Computed values

ordered SnS$_{1.25}$Te$_{0.75}$ (space group #156), uniaxially strained by -2% along [1-100] by HSE06+D3(BJ) => calculated energy gap 0.0 eV
C8H10N2 (space group P21/c), at 8 GPa by HISS => calculated energy gap 7.4 eV
Mg$_2$AuInS$_4$ (space group #38) by HSE06 => calculated energy gap 0.5 eV
V$_2$MoPb (space group #40) by LDA => calculated energy gap 0.0 eV
Cu$_2$SiSe$_4$ (space group #121), (110)-plane biaxial strain: +1.6% by HSE06 => calculated energy gap 0.0 eV
SNF$_3$ (space group #62), external pressure of 4 GPa by HSE06+D3 => calculated energy gap 6.4 eV
SrCF (space group #12), -4.5% equibiaxial strain in (001), other strain components zero by r²SCAN => calculated energy gap 3.8 eV
Ta$_4$RuAu (space group #123) by SCAN => calculated energy gap 0.0 eV